Within r2SCAN ΔSCF on r2SCAN+rVV10 geometries, a surface O atom (bonded to 2 Hf, and to O of the adsorbate; 2.3 Å below the adsorbate-free surface's top heavy atom) beside adsorbed atomic O on amorphous HfO2 with 6.7 F atoms/nm² (coverage 0.84 per nm²) (remark: its lab check passed, but had no case like this; one small patch, and a learned potential made the glass; the surface is metastable, as it has a lower form; a bond of the surface opens; less sure, as electrons probably drifted into a level that the hole pulls down) is found to have an O 1s BE (vs. E_vac of the adsorbate-free surface, one-point calibration to experiment) of 538.06 eV, a ΔBE(O 1s) vs. the substrate peak of 2.43 eV and a final-state component of the O 1s CLS (referenced to the substrate line) of 0.35 eV.

Within HSE06 ΔSCF on r2SCAN+rVV10 geometries, a surface O atom (bonded to 2 Zr, and to Co of the adsorbate; level with the adsorbate-free surface's top heavy atom) beside reacted dicobalt hexacarbonyl tert-butylacetylene (rearranged) on bare monoclinic ZrO2(-111) (coverage 0.75 per nm²) (remark: its lab check passed, but had no case like this; other products may be lower) is found to have an O 1s BE (vs. E_vac of the adsorbate-free surface, one-point calibration to experiment) of 534.72 eV and a ΔBE(O 1s) vs. the substrate peak of -0.46 eV.

A surface O atom (bonded to Si, and to Zn of the adsorbate; 0.2 Å below the adsorbate-free surface's top heavy atom) beside the adsorbed product of the step O-ZnMe* + O3 → O-Zn(OOOMe)* (earlier: ZnMe2 binds at O-H and loses Me as CH4) on (101)-oriented α-cristobalite SiO2 with a single-silanol surface concentration of 4.9 × 10¹⁴ cm⁻² (coverage 0.61 per nm²) was studied in r2SCAN ΔSCF on r2SCAN+rVV10 geometries (remark: its lab check passed, but had no case like this; the product may have lower forms), where its O 1s BE (vs. E_vac of the adsorbate-free surface, one-point calibration to experiment) equals 536.40 eV, its ΔBE(O 1s) vs. the substrate peak equals -1.57 eV, its O 1s initial-state shift vs. the substrate line equals -1.16 eV and its final-state component of the O 1s CLS (referenced to the substrate line) equals -0.41 eV.

Within HSE06 ΔSCF on r2SCAN+rVV10 geometries, a surface O atom (bonded to 3 Zn; 2.7 Å below the adsorbate-free surface's top heavy atom) beside intact adsorbed SiMe3(NMe2) on fluorinated wurtzite ZnO(10-10), with 11.9 F per nm² (coverage 0.75 per nm²) (remark: its lab check passed, but had no case like this; the surface is metastable, as it has a lower form; a bond of the surface opens) is found to have an O 1s BE (vs. E_vac of the adsorbate-free surface, one-point calibration to experiment) of 536.57 eV and a ΔBE(O 1s) vs. the substrate peak of -0.68 eV.

An O atom (bonded to 2 Si and Ti of the surface) of reacted SO2 (split into 2 × O (on Si and Ti) and S (on Si and Ti)) on clean (001) face of TiSi2 in the C54 structure (coverage 0.64 per nm²) was studied in r2SCAN ΔSCF on r2SCAN+rVV10 geometries (remark: its lab check passed, but had no case like this; the thin slab distorts; the surface is metastable, as it has a lower form; other products may be lower), where its binding energy of the O 1s photoemission line (zero at the Fermi level, calibrated using one measured line) equals 531.34 eV.

A surface O atom (bonded to H and 2 Al, and to Hf of the adsorbate; donating an H bond to O; 1.3 Å below the adsorbate-free surface's top heavy atom) beside intact adsorbed Hf(OtBu)4 on a-Al2O3 (7.2 OH/nm²) (coverage 0.45 per nm²) was studied in r2SCAN ΔSCF on r2SCAN+rVV10 geometries (remark: its lab check passed, but had no case like this; one small patch, and a learned potential made the glass; the surface is metastable, as it has a lower form; partly dissociated, with a bond stretched by over 18%; a bond of the surface opens), where its O 1s BE (vs. E_vac of the adsorbate-free surface, one-point calibration to experiment) equals 537.24 eV, its ΔBE(O 1s) vs. the substrate peak equals 1.21 eV, its O 1s initial-state shift vs. the substrate line equals 0.89 eV and its final-state component of the O 1s CLS (referenced to the substrate line) equals 0.32 eV.

An O atom (in C3H7AlO; bonded to C and Al, and to Ga of the surface) of the adsorbed product of the step O-H* + O-AlMe(OiPr)* → (O)2Al(OiPr)* + CH4 (earlier: AlMe2(OiPr) monomer binds at O-H and loses Me as CH4) on a-InGaZnO4 (6.9 OH/nm²) (coverage 0.86 per nm²) was studied in HSE06 ΔSCF on r2SCAN+rVV10 geometries (remark: its lab check passed, but had no case like this; one small patch, and a learned potential made the glass; the surface is metastable, as it has a lower form; the product may have lower forms), where its O 1s BE (vs. E_vac of the adsorbate-free surface, one-point calibration to experiment) equals 536.98 eV and its ΔBE(O 1s) vs. the substrate peak equals 2.45 eV.

Within r2SCAN ΔSCF on r2SCAN+rVV10 geometries, a surface O atom (bonded to Si, and to Ti of the adsorbate; accepting an H bond from N; 0.1 Å above the adsorbate-free surface's top heavy atom) beside reacted Ti(NMe2)4 (turned into C8H25N4Ti (with H from the slab, on O)) on β-Si3N4(0001) with 6.0 OH and 6.0 NH per nm² (coverage 0.67 per nm²) (remark: its lab check passed, but had no case like this; the surface is metastable, as it has a lower form; other products may be lower) is found to have an O 1s BE (vs. E_vac of the adsorbate-free surface, one-point calibration to experiment) of 535.53 eV.

An O atom (bonded to Ru, and to Ti of the surface; one of 2 alike) of intact adsorbed RuO4 on chlorinated rutile TiO2(110), with 2.6 terminal Cl and 2.6 bridging Cl per nm² (coverage 0.87 per nm²) was studied in PBEsol ΔSCF on r2SCAN+rVV10 geometries (remark: its lab check passed, but had no case like this; less sure, as electrons probably drifted into a level that the hole pulls down), where its O 1s BE (vs. E_vac of the adsorbate-free surface, one-point calibration to experiment) equals 538.08 eV and its ΔBE(O 1s) vs. the substrate peak equals 1.55 eV.

Within RPBE ΔSCF on r2SCAN+rVV10 geometries, an O atom (in a molecule with no bond to the surface; bonded to H and C; accepting an H bond from O, donating an H bond to O) of intact adsorbed MeOH on TiN(111), with a full layer of O in the places of the next N, and H on one O in three (coverage 1.08 per nm²) (remark: its lab check passed, but had no case like this; an idealized termination; the hole is probably overscreened in this small cell) is found to have a binding energy of the O 1s photoemission line (zero at the Fermi level, calibrated using one measured line) of 533.54 eV.

Within PBEsol ΔSCF on r2SCAN geometries, an O atom (bonded to 1 Hf at 1.98 Å and 3 Ta at 2.06 to 2.49 Å; 1.1 Å from the defect's centre; 1.2 Å outside the electrode's outer plane) at an N vacancy (0.3 Å outside the electrode's outer plane) in a stack of TaN(001)–amorphous HfO2–TaN(001) junction with O added at an areal density of 4.8 nm⁻² (remark: atoms' shifts narrowly missed their lab check; one small model of the interface; the stack has a lower, rebuilt form; includes a wider rearrangement of the stack; atoms move off their sites; the oxide's binding energies are probably too high) is found to have an O 1s CEBE (zero at EF, scale calibrated to one measured line) of 531.48 eV.

A surface O atom (bonded to H and 3 Y; 0.2 Å above the adsorbate-free surface's top heavy atom) beside reacted EtOH (split into C2H5O (on Y) and H (on O)) on clean Y2O3(111) (bixbyite, space group Ia-3) (coverage 0.52 per nm²) was studied in r2SCAN ΔSCF on r2SCAN+rVV10 geometries (remark: its lab check passed, but had no case like this; other products may be lower), where its O 1s BE (vs. E_vac of the adsorbate-free surface, one-point calibration to experiment) equals 536.50 eV, its ΔBE(O 1s) vs. the substrate peak equals 2.69 eV, its O 1s initial-state shift vs. the substrate line equals 1.32 eV and its final-state component of the O 1s CLS (referenced to the substrate line) equals 1.37 eV.